{"compound": "m-HfO2", "method": "PBE", "computed band gap Eg [eV]": 4.11, "experiment": "band gap = 5.7 eV (monoclinic)"}
{"compound": "Ba2OI2", "space_group": "Ibam", "method": "LDA", "computed band gap Eg [eV]": 2.62}
{"compound": "Cr2Tl", "space_group": "I4/mmm, #139", "system": "+3% equibiaxial strain in (001)", "method": "r2SCAN", "computed band gap Eg [eV]": 0.00}
{"compound": "Sr2ZrRuO6", "space_group": "I4/m", "method": "vdW-DF", "electronic density of states near the Fermi level (within about 0.2 eV) [states/eV per atom]": 0.312, "spin polarization around the Fermi energy [%]": -99.37, "maximum local spin moment [μ_B]": 1.353}
{"compound": "ordered Mg0.5Zn0.5O", "space_group": "P3m1, #156", "method": "RPBE", "computed band gap Eg [eV]": 1.79, "experiment": "Mg0.5Zn0.5O (alloy): band gap = 4.5 eV (film, metastable solid solution)"}
{"compound": "NbO5V", "space_group": "Pm, #6", "system": "+0.8% equibiaxial strain in (001)", "method": "PBE", "remark": "doubtful", "average electron effective mass [mₑ]": 1.01}
{"compound": "CuMg2O3", "space_group": "Immm, #71", "method": "SevenNet-l3i5 (machine-learned potential)", "lowest Γ-point phonon frequency excluding acoustic modes (imaginary reported as negative) [cm-1]": 159.9}
{"compound": "AsB4PSb2", "space_group": "P-42m, #111", "method": "PET-MAD-S 1.6 (machine-learned potential)", "lowest Γ-point phonon frequency excluding acoustic modes (imaginary reported as negative) [cm-1]": 126.9}
{"compound": "ordered Hf0.5Zr0.25Ti0.25O2", "space_group": "Pmm2, #25", "method": "PBEsol", "computed minimum direct band gap [eV]": 2.246}
{"compound": "Pb3S4Zn", "space_group": "R-3m, #166", "method": "r2SCAN+SOC", "cell volume per atom [Å^3/atom]": 23.6}
{"compound": "MoO6Te", "space_group": "P4mm, #99", "method": "SevenNet-l3i5 (machine-learned potential)", "remark": "without LO-TO splitting", "ω_max(Γ) [cm-1]": 834}
{"compound": "ScGaAl2O6", "space_group": "R3", "system": "+4.5% biaxial strain in the (0001) plane, other dimensions held", "method": "HSEsol", "computed minimum direct band gap [eV]": 4.715}
{"compound": "CdGe4Ni3O8", "space_group": "Pm, #6", "method": "HSE06", "remark": "not the ground state", "maximum local spin moment [μ_B]": 1.691}
{"compound": "Ba4O16V7", "space_group": "I-43m, #217", "method": "PBE+U", "formation energy [eV atom⁻¹]": -2.69}
{"compound": "CuPt-ordered GaP0.5As0.5", "method": "MACE-MPA-0 (machine-learned potential)", "energy relative to the ordered P-4m2 structure [meV/atom]": 1.220}
{"compound": "w-AlN", "system": "+1.5% equibiaxial strain in (0001)", "method": "PBEsol", "E_strained − E_unstrained [meV/atom]": 6.358, "direction-averaged in-plane stress σip (positive for tension) [GPa]": 6.347}
{"compound": "NiPtRu2", "space_group": "Pmmm, #47", "method": "PBEsol", "cell volume per atom [Å^3/atom]": 13.1}
{"compound": "ScSb3Se4Te2", "space_group": "R3m", "system": "+1% biaxial strain in the (0001) plane", "method": "PBE+D3(BJ)", "cell volume per atom [Å^3/atom]": 27.5}
{"compound": "SSe2Zn3", "space_group": "P3m1, #156", "system": "uniaxially strained by -0.5% along [1-100]", "method": "PBEsol", "average electron effective mass [mₑ]": 0.12}
{"compound": "MnPbSe2", "space_group": "I41/amd, #141", "method": "r2SCAN+rVV10", "remark": "doubtful: it includes the strain energy of another functional's geometry", "formation energy [eV atom⁻¹]": -0.76}
{"compound": "Sr2TiN2I2", "space_group": "I4/mmm", "system": "at 10 GPa", "method": "LDA", "cell volume per atom [Å^3/atom]": 18.5}
{"compound": "As2Mg4S", "space_group": "P-6m2, #187", "system": "ordered, space group P-6m2, 50% unlike pairs", "method": "PW91", "formation energy [eV atom⁻¹]": -0.60}
{"compound": "As2BeLa2Te", "space_group": "P-6m2, #187", "method": "SevenNet-l3i5 (machine-learned potential)", "cell volume per atom [Å^3/atom]": 33.7}
{"compound": "AgBr4Sc", "space_group": "P2/m, #10", "method": "PET-OMat-S+D3(BJ) (machine-learned potential)", "formation energy [eV atom⁻¹]": -1.48}